3C-SiC:Sb (F-43m, 0.926% of C sites, [Sb] = 4.5×10²⁰ cm⁻³) (periodic array of neutral dopants, at the undoped r2SCAN lattice, no spin-orbit coupling) was studied in LAK on r2SCAN geometries (remark: not checked against measurements), where its shift on doping of the lowest level into which the valence band edge splits equals -0.147 eV, its spectral weight of the lowest level into which the valence band edge splits equals 46 %, its shift on doping of the second-lowest level into which the valence band edge splits equals 0.175 eV and its spectral weight of the second-lowest level into which the valence band edge splits equals 50 %.
gaseous MoCl2(OH) (name: dichloro(hydroxo)molybdenum) was studied in PBE0-D3(BJ)//ωB97X-D3(BJ) (remark: not checked against measurements), where its vertical ionization energy equals 8.96 eV, its adiabatic ionization energy equals 8.44 eV, its vertical electron affinity equals 1.05 eV, its adiabatic electron affinity equals 1.77 eV and its anion vertical detachment energy equals 2.86 eV.
A C atom (in C5H2F5O2; bonded to 2 F and C) of reacted hexafluoroacetylacetone (enol) (split into C5H2F5O2 (on Ti) and F (on Ti)) on bare TiN(100) (coverage 0.86 per nm²) was studied in RPBE ΔSCF on r2SCAN+rVV10 geometries (remark: not checked against measurements; other products may be lower), where its core-level C 1s binding-energy shift (relative to C bonded to 3 F and C in gaseous Hhfac, 1.34, 1.34, 1.34 and 1.52 Å from its heavy neighbours, after adding the adsorbate-free surface's work function) equals -7.54 eV.
The reaction Si-N + HCl → Si-Cl + H-N of one molecule with one Si-N bond in amorphous hydrogenated silicon carbonitride (a-SiCN:H) containing 39 at.% hydrogen (Si₃₆N₂₂C₂₈H₅₄ model) (at one 1.77 Å bond picked for a low transition state, with the attacked Si bonded to 2 N and 2 C, and the leaving N to 1 H and 2 Si at angles of 116° and 118° to the bond, before the molecule comes) was studied in r2SCAN+rVV10 (remark: the glass is a bond-switching model), where its Bader charge of the attacked Si equals 2.87 e and its Bader charge of the leaving N equals -1.93 e.
Within r2SCAN+rVV10, the reaction Si-O + H2 → Si-H + H-O of one molecule with one Si-O bond in BPSG with an atomic ratio B:P:Si = 3:2:14 (modeled as Si₂₈B₆P₄O₇₅) (at one 1.6 Å bond picked for a low transition state, with the attacked Si bonded to 4 O, and the leaving O to 2 Si at an angle of 149° to the bond) (remark: the glass is a bond-switching model; other bonds change too; a higher saddle may lie on the way) is found to have a zero-point correction to the transition-state energy (relative to the free gas and the empty glass) of 0.19 eV.
Within r2SCAN+rVV10, the etch step HCl(g) → Cl (on 1 Zr) + H (on 1 O) (HCl splitting its H-Cl bond, starting over Zr and O) on bare monoclinic ZrO2(-111) (1.33 nm² cell) is found to have a zero-point correction to the reaction energy (from the separated reactants to the product) of 0.14 eV.
Within PBEsol ΔSCF on r2SCAN+rVV10 geometries, a Cl atom (bonded to Si; accepting an H bond from N) of intact adsorbed SiH2Cl2 on a-Si₃N₄ with 4.3 NH₂/nm² and 4.3 NH/nm² (coverage 0.86 per nm²) (remark: not checked against measurements; one small patch, and a learned potential made the glass; the surface is metastable, as it has a lower form) is found to have a core-level Cl 2p3/2 binding-energy shift (relative to Cl bonded to Si in gaseous SiH2Cl2) of -3.90 eV.
the gas-phase reaction PMe → P + Me was studied in a collision-limit estimate on PBE0-D3(BJ) (remark: not checked against measurements), where its log10 of an upper bound on the high-pressure rate constant in s⁻¹ (200 °C) equals -14.7, its log10 of an upper bound on the high-pressure rate constant in s⁻¹ (300 °C) equals -9.3 and its log10 of an upper bound on the high-pressure rate constant in s⁻¹ (400 °C) equals -5.5.
A Ga atom (bonded to 4 O and 1 H; to 4 O without the defect; 1.87 Å from the defect) at interstitial H (charge -1; as H on metal; nearest metals Ga at 1.9 Å, In at 1.9 Å, Ga at 3.2 Å, Ga at 3.2 Å and Ga at 3.4 Å) in amorphous form of InGaZnO₄ was studied in HSE06 on r2SCAN geometries (remark: such values missed their lab check; a learned potential made the glass; usually not the lowest form at this charge; includes a lasting rearrangement of the glass), where its quadrupole coupling C_Q of ⁷¹Ga equals -14.5 MHz.
Within optB88-vdW//rev-vdW-DF2, breakdown of RuCl₂(CO)₂* into RuCl₂(CO)* and CO* on an Ru(0001) surface carrying a preadsorbed Cl layer of 5.9 atoms per nm² (1.02 nm² cell) (remark: this method puts whole depositions too far uphill; an adsorbed state may be short-lived) is found to have a reaction energy (each species adsorbed separately) of -0.39 eV.
HF₂⁻-induced splitting of VO(OH)₂-OVO(OH)₂ (V₂O₅ model cluster) at its V–O bond under aqueous conditions (3 further explicit waters, etchant at 1 mol/L, a path on which the metal first binds the new group) was studied in LC-ωPBE-D3(BJ)/SMD//B3LYP-D4 (remark: this method missed its lab check; the change with temperature is unreliable; the metal has fewer neighbors than in many solids, so may react far more easily than its film; the metal may hold too few waters; ωB97M-V's barriers on metals are below measured ones; forms with a further bridge, which can be much lower, were left out), where its log10 of the Eyring rate per bond in s⁻¹ (80 °C, 1 mol/L of etchant) equals 3.9.
Within ωB97X-D3(BJ), gaseous InH (name: indium monohydride) is found to have a In-H distance of 1.838 Å.
Within DD-PBE0 on HSE06 geometries, interstitial Ta in monoclinic HfO2 (space group P21/c) (charge +2, spin 1/2, about C1 symmetry, nucleus: O with 1 Ta at 2.12 Å and 4 Hf at 2.13 to 2.44 Å, 2.12 Å from the atom with the most spin) (remark: the sign means little, as η is near 1) is found to have a quadrupole coupling eQVzz/h of ¹⁷O of 2.00 MHz.
Within ωB97M(2)//PBE0-D3(BJ), the gas-phase reaction MnCp2 + HF → MnCpF + CpH (remark: not checked against measurements; a ground state's spin is unsure; the reactants first form a complex; the barrier from the reactants' complex may be much higher) is found to have an activation enthalpy at 298 K (one step, from separated reactants) of 1.9 kJ/mol.
CH₂NH₂* on Si-terminated IrSi(011) (setting with b < a < c) was studied in RPBE//rev-vdW-DF2 (remark: the same calculation in rev-vdW-DF2 missed its lab check), where its formation energy (against CH4(g), NH3(g) and H2(g)) equals 1.09 eV.
Within transition-state theory on r2SCAN+rVV10, the reaction Mo(MeCp)(CO)2(NO) → C8H6MoNO3* + H* (by C-H scission; Mo(MeCp)(CO)2(NO) = dicarbonyl(methylcyclopentadienyl)(nitrosyl)molybdenum) on Cu2O(100) with 5.6 bridging OH per nm² (a model of copper's native oxide) (1.43 nm² cell, gas at 10 Pa) (remark: this method missed its lab check on sticking probabilities; a lower path may exist; with estimated vibrations) is found to have a log10 of the prefactor of the reaction from the adsorbed state in s⁻¹ (250 °C) of 12.3 and a log10 of the rate constant of the reaction from the adsorbed state in s⁻¹ (250 °C) of -2.2.
Within PBE0-D3(BJ), gaseous Ir(MeCp)(cod) (cod: 1,5-cyclooctadiene) is found to have a dipole moment of 1.29 D, a HOMO energy of -5.58 eV, a calculated HOMO-LUMO gap of 5.38 eV, a zero-point energy of 775.9 kJ/mol and a standard entropy at 298 K of 486 J/(mol K).
Within RPBE ΔSCF on r2SCAN+rVV10 geometries, a C atom (bonded to 2 H, C and S) of intact adsorbed BuSH on bare CoSi2(111), ending in a Si-Co-Si trilayer (coverage 0.91 per nm²) (remark: not checked against measurements) is found to have a core-level C 1s binding-energy shift (relative to C bonded to 2 H, C and S in gaseous BuSH, after adding the adsorbate-free surface's work function) of -1.42 eV.
Within ωB97M-V/C-PCM//B3LYP-D4 with no outer waters and a literature proton hydration energy, the aqueous equilibrium [MgF(H2O)5]⁺ ⇌ [MgF(OH)(H2O)4] + H⁺ (remark: the same calculation in ωB97M-V/SMD missed its lab check) is found to have a pKa at 25 °C of 13.7.
Within PBE0-D3(BJ)//ωB97X-D3(BJ), gaseous MnOF2 (name: difluorooxomanganese) (remark: not checked against measurements) is found to have a vertical ionization energy of 11.63 eV, an adiabatic ionization energy of 11.42 eV, an adiabatic electron affinity of 2.92 eV and an anion vertical detachment energy of 3.73 eV.
Within rev-vdW-DF2 with spin-orbit coupling, a 5-layer stack of BN in Ab Ca Ab Ba Ac stacking (sites lettered from the bottom, anions in capitals) (remark: not checked against measurements) is found to have a valence band maximum relative to the vacuum above (at 0.98 of the way from Γ to K) of -5.809 eV, a share of the valence band maximum on layer 1 from the bottom of 5 %, a share of the valence band maximum on layer 2 from the bottom of 93 %, a share of the valence band maximum on layer 3 from the bottom of 2 %, a share of the valence band maximum on layer 4 from the bottom of 0.00 % and a share of the valence band maximum on layer 5 from the bottom of 0.00 %.
Within HSE, self-trapped holes (a peroxide at charge +2) in amorphous In-Ga oxide (In:Ga = 1:5) (on atoms within a few Å of an O site at the top of the valence band, originally bonded to Ga at 1.82 Å, Ga at 2.07 Å, In at 2.08 Å) (remark: a learned potential made the glass; not checked against measurements, and a related check on crystals missed; a single hole may be bound too weakly; one site in one model; a lower form of another sort isn't counted) is found to have an effective correlation energy U of -0.18 eV.
Within PBEsol with a finer k-mesh on r2SCAN+rVV10 geometries, a capacitor at V = 0 (film: wurtzite Al₀.₆₇Sc₀.₃₃N (0001), both electrodes: VN (111) with N termination) (8 cation planes thick, ordered alloy with zigzag chains of the rarer cation, rock-salt VN strained to fit the film, abrupt single-domain model) (remark: the same calculation in r2SCAN+rVV10 missed its lab check; an electrode reconstructed; sensitive to spin; includes any change in the interface's bonding) is found to have a change in the electron barrier on polarization switching (pointing away from the electrode minus toward it) of 0.04 eV.
Within rev-vdW-DF2//r2SCAN+rVV10, the reaction Ge-H* + SiHCl3 → Ge-Cl* + SiH2Cl2 on Si₀.₅Ge₀.₅(100)-2×1 surface with one hydrogen atom bonded to each end of every dimer (1.22 nm² cell) (remark: r2SCAN+rVV10 missed its lab check on barriers; one random arrangement of the alloy) is found to have an activation barrier (from the adsorbed state) of 1.23 eV and a transition-state energy (relative to the separated reactants) of 0.92 eV.
Within ωB97M-V//ωB97X-D3(BJ), the gas-phase reaction La(SH)₂⁻ → La(SH) + SH⁻ (remark: not checked against measurements; a ground state's spin is unsure; spin-contaminated) is found to have a dissociation energy at 0 K of 2.77 eV.
Aniline adsorbed on La₂O₃(0001) (hexagonal, hydroxylated, 10.0 OH/nm²) (1.20 nm² cell, gas at 10 Pa) was studied in transition-state theory on HSE06-D3(BJ)//r2SCAN+rVV10 (remark: not checked against measurements; includes a rearrangement of the surface; the slab has a lower form; the surface has many forms, and lower ones may exist), where its log10 of the equilibrium fractional coverage by the intact molecule, ignoring reactions (250 °C) equals -1.9.
the reaction Ni(acac)2* → Ni(CH3C(O)CC(CH3)O)(acac)* + H* on Al/Ni-terminated NiAl(110) (acac: acetylacetonate) was studied in harmonic transition-state theory on RPBE//rev-vdW-DF2 (remark: a much lower path may exist), where its log10 of the forward rate constant in s⁻¹ (200 °C) equals -12.4, its log10 of the forward rate constant in s⁻¹ (300 °C) equals -8.3, its log10 of the forward rate constant in s⁻¹ (400 °C) equals -5.4, its log10 of the backward rate constant in s⁻¹ (300 °C, per site at unit coverages) equals -10.4 and its log10 of the reaction probability per collision from the gas (300 °C) equals -26.8.
Within a mean-field microkinetic model on r2SCAN+rVV10//rev-vdW-DF2 (worse than guessing on published processes), ABC-type thermal ALD of Rh on Rh(111) (A = RhH(PF₃)₄, B = O₂, C = H₂) (doses: 10 Pa for 2 s then 100 Pa for 10 s then 100 Pa for 10 s, with 5 s purges) (remark: this model missed its lab check; the slab's lower magnetic state isn't used; self-limited growth; the precursor alone deposits more if its residues can form a compound; growth that counts as self-limited may still rise with the dose) is found to have a net Rh growth per cycle (300 °C) of 0.97 atoms/nm².
The complex formed by an aluminum-on-gallium substitution and the fluorine interstitial in wurtzite GaN (space group P6₃mc, No. 186) (charge -1) was studied in r²SCAN, where its Bader charge of N (one atom 1.9 Å from the defect's centre) equals -1.74 e, its Bader charge of N (mean over 2 atoms 2.0 Å from the defect's centre) equals -1.77 e, its Bader charge of Ga (mean over 2 atoms 2.4 Å from the defect's centre) equals 1.68 e, its Bader charge of Ga (mean over 2 atoms 2.7 Å from the defect's centre) equals 1.61 e, its Bader charge of N (one atom 2.9 Å from the defect's centre) equals -1.78 e and its Bader charge of N (mean over 3 atoms 3.0 Å from the defect's centre) equals -1.59 e.
MoBr(CO)⁺ → Br⁺ + Mo(CO) in the gas phase was studied in ωB97M-V//ωB97X-D3(BJ) (remark: not checked against measurements), where its dissociation energy at 0 K equals 8.06 eV.
a Pbcn TiO₂ (100) slab model (α-PbO₂ prototype, 2 cation layers, no substrate) (indexed on a 4.5 × 5.5 × 4.9 Å cell, bare) was studied in PBEsol on r2SCAN+rVV10 geometries (remark: not checked against measurements; the film left that phase as it relaxed, and what it became depends on the search), where its excess energy per surface area (mean of both faces, relative to the crystal) equals 1.198 J/m² and its magnitude of the difference between its faces' vacuum levels equals 0.00 eV.
Within r2SCAN+rVV10, one Sb atom on a perfect InSe monolayer without a substrate (where it lands) is found to have a Bader charge of Sb of 0.07 e, a Hirshfeld moment of Sb of 2.60 μB, a net spin moment of 3 μB and a shortest Sb-Se distance of 3.60 Å.